{"formula": "alpha-gallium nitride", "case": "substitutional Sn on the Ga site next to a missing N atom, charge +1, spin 1/2, about C1 symmetry, nucleus: Ga with 3 N at 1.90 to 1.93 Å, 3.24 Å from the atom with the most spin", "xc": "DD-PBE0 on HSE06 geometries", "remark": "the isotropic part lacks core polarization", "isotropic ⁶⁹Ga hyperfine coupling a [MHz]": 400, "axial ⁶⁹Ga hyperfine coupling b (A∥ = a + 2b) [MHz]": 28.3}